DFT results

| Compound | Space group | Case | Method | Remark | Top optical phonon [cm-1] |
|---|---|---|---|---|---|
| 9R-barium metagermanate | - | - | SevenNet-0 (machine-learned potential) | without LO-TO splitting | 642 |
| BaCaRuGaO6 | F-43m, No. 216 | - | SevenNet-l3i5 (machine-learned potential) | not the ground state; without LO-TO splitting | 728 |
| CaIrAlO6 | P-31c, No. 163 | - | SevenNet-0 (machine-learned potential) | without LO-TO splitting | 666 |
| Zr2CoPtCu2Al2 | P-4m2 | - | MACE-MPA-0 (machine-learned potential) | without LO-TO splitting | 278 |
| Ti2N2Te | P-3m1, No. 164 | - | DFT-HSE06 | without LO-TO splitting | 583 |
| AlMo2Mn | F-43m | - | PET-OMat-S (machine-learned potential) | not the ground state; without LO-TO splitting | 318 |
| C4H10Cl2N6O4Zn | P21/c, No. 14 | pressure: 4 GPa | DFT-r2SCAN | without LO-TO splitting | 3562 |
| Co8RhIr | P3m1, No. 156 | - | SevenNet-0 (machine-learned potential) | without LO-TO splitting | 322 |
| ScAgTeSe | P2/m | - | PET-MAD-S 1.6 (machine-learned potential) | without LO-TO splitting | 246 |
| Ba2CN2Cl2 | C2/m, No. 12 | - | DFT-PBEsol | without LO-TO splitting | 2018 |
| Ir3RuSe8 | R-3 | - | SevenNet-0 (machine-learned potential) | without LO-TO splitting | 193 |
| La2NiAs | Pnma, No. 62 | - | SevenNet-0 (machine-learned potential) | without LO-TO splitting | 172 |
| Sr2FePbO6 | I4/m | - | CHGNet 0.3.0 (machine-learned potential) | not the ground state; without LO-TO splitting | 521 |
| Sc2GeS4 | Fd-3m | - | DFT-PBEsol | without LO-TO splitting | 332 |
| Hf5IrGa2 | I4/mmm, No. 139 | - | MACE-MPA-0 (machine-learned potential) | without LO-TO splitting | 164 |
| NiAg2CuAl4 | P3m1 | - | PET-OMat-S (machine-learned potential) | without LO-TO splitting | 317 |
| HfTiN | P4/nmm, No. 129 | - | PET-OMat-S (machine-learned potential) | without LO-TO splitting | 493 |
| Co2PtCu | Pmmm, No. 47 | - | DFT-PBEsol | without LO-TO splitting | 259 |
| Sc3ZnC | Cmcm, No. 63 | - | MACE-MPA-0 (machine-learned potential) | without LO-TO splitting | 374 |
| Sc4ZrN5 | I4/m | - | DFT-PBEsol | without LO-TO splitting | 575 |
| V10Si6C | P-31m, No. 162 | - | PET-MAD-S 1.6 (machine-learned potential) | without LO-TO splitting | 602 |
| HgScAlSe2Te2 | C2, No. 5 | - | MACE-MPA-0+D3(BJ) (machine-learned potential) | without LO-TO splitting | 307 |
| PdCu4Ag2In2 | C2/m, No. 12 | - | PET-OMat-S (machine-learned potential) | without LO-TO splitting | 179 |
| Ru2CuNiAl4 | P4mm, No. 99 | - | DFT-HSE06 | without LO-TO splitting | 411 |
| Mg4Sn2S3Te3 | P3m1, No. 156 | - | PET-MAD-S 1.6 (machine-learned potential) | without LO-TO splitting | 305 |
| BiAsSe3 | P21/m | - | PET-MAD-S 1.6 (machine-learned potential) | without LO-TO splitting | 227 |
| C15 CaPt2 | Fd-3m, No. 227 | - | BLYP | without LO-TO splitting | 194 |
| CsNaInBi | R3m, No. 160 | - | PET-OMat-S (machine-learned potential) | without LO-TO splitting | 184 |
| Mo4Co2NiRu | Pmm2, No. 25 | - | DFT-PBEsol | without LO-TO splitting | 260 |
| Ba6NiAu | P-31c, No. 163 | - | PET-OMat-S (machine-learned potential) | without LO-TO splitting | 106 |
| anti-CdCl2-type cesium monoxide | - | under biaxial strain of -1.5% in the (0001) plane | r²SCAN+D3(BJ) | without LO-TO splitting | 292 |
| Ag3Ga2FeSeS5 | P1 | - | PET-OMat-S (machine-learned potential) | without LO-TO splitting | 343 |